With DFT (r2SCAN), we obtain for a (11-20) slab of TaFeGe (#186) (6.1 Å thick layer) a magnetic moment of 0.70 μB/atom.
Calculations on a (110) slab of L21 CeCu2In (4.7 Å thick layer) with DFT (r2SCAN) yield a magnetic moment of 0.34 μB/atom.
With DFT (PBEsol), we obtain for a (110) slab of Fe3Al2B2 (#65) (11.4 Å thick layer) a magnetic moment of 0.40 μB/atom.
With hybrid DFT (HSE06), we obtain for Mo4Rh8CoNi3 (Cm) a magnetic moment of 0.26 μB/atom.
Calculations on a (110) slab of Ir5CoAl4 (#123) (6.3 Å thick layer) with hybrid DFT (HSE06) yield a magnetic moment of 0.24 μB/atom.
With r2SCAN+D3(BJ)-ATM, we obtain for the (11-20) surface of VTlF2 (R-3m) (8.2 Å film) a magnetic moment of 0.76 μB/atom.
Calculations on Co2NiCu2 (#107) with hybrid DFT (HSE06) (remark: doubtful: the cells may be in different spin or electronic states, so their differences needn't come from the stated change) yield a magnetic moment of 0.89 μB/atom.
Calculations on a (11-20) slab of TaFeB4 (#191) (6.2 Å thick layer) with PBEsol+SOC yield a magnetic moment of 0.19 μB/atom.
Calculations on Fe6Mn2Co (#148) with MS0 yield a magnetic moment of 1.88 μB/atom.
With HSEsol, we obtain for a (001) slab of Cs2PuO2Cl4 (cesium plutonyl chloride) (#12) (5.9 Å thick layer) a magnetic moment of 0.22 μB/atom.
With DFT (PBEsol), we obtain for a (001) slab of VNbO4 (#12) (18.7 Å thick layer) a magnetic moment of 0.33 μB/atom.
Calculations on a (001) film of Fe2Pd6Ag (~8 Å thick, indexed on the ordered crystal's axes, outermost Fe replaced by Ni) with hybrid DFT (HSE06) yield a magnetic moment of 0.45 μB/atom.
With DFT (r2SCAN), we obtain for the (100) surface of PdCo2Ge2 (P4/mbm) (6.8 Å film) a magnetic moment of 0.48 μB/atom.
With optPBE-vdW, we obtain for a (110) slab of FeRhCoGa (#216) (4.1 Å thick layer) a magnetic moment of 1.18 μB/atom.
Calculations on a (10-10) slab of MnGe (manganese monogermanide) (#191) (15.9 Å thick layer) with r2SCAN+rVV10 yield a magnetic moment of 1.26 μB/atom.
With DFT (PBEsol), we obtain for the (11-20) surface of VCoSi (R-3m) (5.6 Å film) a magnetic moment of 0.44 μB/atom.